We ran harmonic transition-state theory on rev-vdW-DF2 on the reaction C2* → 2 C* on Si-terminated tetragonal MoSi2(112) (remark: this method missed its lab check on barriers; the surface itself rearranges; a much lower path may exist) and found that its log10 of the forward rate constant in s⁻¹ at 200 °C is -7.8, its log10 of the forward rate constant in s⁻¹ at 300 °C is -4.1, its log10 of the forward rate constant in s⁻¹ at 400 °C is -1.5 and its base-10 logarithm of the per-site reverse rate constant in s⁻¹ at 300 °C and unit coverages is 0.4.
When the reaction TiCpCl3* → Ti(cyclo[CCHCHCHCH])Cl3* + H* on Si-terminated C54-TiSi2(111) precovered with 7.3 CH3 per nm² (1.36 nm² cell) is calculated with harmonic transition-state theory on rev-vdW-DF2 (remark: this method missed its lab check on clean surfaces' barriers; the surface itself rearranges; the layer rearranges into a lower form than its reference; counts from the reactant's rearranged layer; the top may be too high, as its layer is in a higher form than the reactant's; may include a further rebuilding of the surface; may be too fast, as any rise to the separated fragments isn't counted), the log10 of the forward rate constant in s⁻¹ at 200 °C is -10.4, the log10 of the forward rate constant in s⁻¹ at 300 °C is -6.5 and the log10 of the forward rate constant in s⁻¹ at 400 °C is -3.7.
When MoHOF3* dissociation to MoOF3* + H* at the (110) surface of molybdenum is calculated with harmonic transition-state theory on optB88-vdW//rev-vdW-DF2 (remark: the same calculation in rev-vdW-DF2 missed its lab check on barriers), the log10 of the forward rate constant in s⁻¹ at 200 °C is 11.1, the log10 of the forward rate constant in s⁻¹ at 300 °C is 11.5, the log10 of the forward rate constant in s⁻¹ at 400 °C is 11.8 and the base-10 logarithm of the per-site reverse rate constant in s⁻¹ at 300 °C and unit coverages is 5.2.
We ran harmonic transition-state theory on optB88-vdW//rev-vdW-DF2 on the splitting of surface-bound Ta(NH2)Cl4 into surface-bound TaCl4 and NH2 on the nitrogen-terminated (10-11) face of the epsilon phase of TaN (remark: the same calculation in rev-vdW-DF2 missed its lab check on barriers; a bond is so stretched that an adsorbate may be little more than its pieces) and found that its log10 of the forward rate constant in s⁻¹ at 200 °C is 10.9, its log10 of the forward rate constant in s⁻¹ at 300 °C is 11.3 and its log10 of the forward rate constant in s⁻¹ at 400 °C is 11.6.
We ran harmonic transition-state theory on optB88-vdW//rev-vdW-DF2 on CH3OH_ads → CH2OH_ads + H_ads on silicon-terminated Mo5Si3(110) (remark: the same calculation in rev-vdW-DF2 missed its lab check on barriers) and found that its log10 of the forward rate constant in s⁻¹ at 200 °C is 2.8, its log10 of the forward rate constant in s⁻¹ at 300 °C is 4.5, its log10 of the forward rate constant in s⁻¹ at 400 °C is 5.6, its base-10 logarithm of the per-site reverse rate constant in s⁻¹ at 300 °C and unit coverages is 2.6 and its log10 γ at 300 °C, γ = reaction probability per gas-surface collision is -6.9.
When AlH2* dissociation to AlH* + H* at the (110) surface of tungsten is calculated with harmonic transition-state theory on r²SCAN+rVV10//rev-vdW-DF2 (remark: the same calculation in rev-vdW-DF2 missed its lab check on barriers), the log10 of the forward rate constant in s⁻¹ at 200 °C is 12.7, the log10 of the forward rate constant in s⁻¹ at 300 °C is 12.8, the log10 of the forward rate constant in s⁻¹ at 400 °C is 12.9 and the base-10 logarithm of the per-site reverse rate constant in s⁻¹ at 300 °C and unit coverages is 10.8.
When the reaction CoH(PF3)4* → Co(PF3)4* + H* on Al/Co-terminated CoAl(110) is calculated with harmonic transition-state theory on r²SCAN+rVV10//rev-vdW-DF2 (remark: the same calculation in rev-vdW-DF2 missed its lab check on barriers; the slab's lower magnetic state isn't used), the log10 of the forward rate constant in s⁻¹ at 200 °C is 10.3, the log10 of the forward rate constant in s⁻¹ at 300 °C is 10.9, the log10 of the forward rate constant in s⁻¹ at 400 °C is 11.2, the base-10 logarithm of the per-site reverse rate constant in s⁻¹ at 300 °C and unit coverages is -7.0 and the log10 γ at 300 °C, γ = reaction probability per gas-surface collision is -1.7.
When the formation of CH4* and Al* from Al(CH3)* and H* on Ru(10-11) is calculated with harmonic transition-state theory on RPBE//rev-vdW-DF2 (remark: a lower path, on which other bonds change too, may exist), the 200 °C forward rate constant per site at unit coverages, log10(k/s⁻¹) is -6.2, the 300 °C forward rate constant per site at unit coverages, log10(k/s⁻¹) is -2.8, the 400 °C forward rate constant per site at unit coverages, log10(k/s⁻¹) is -0.5 and the base-10 logarithm of the per-site reverse rate constant in s⁻¹ at 300 °C and unit coverages is 2.1.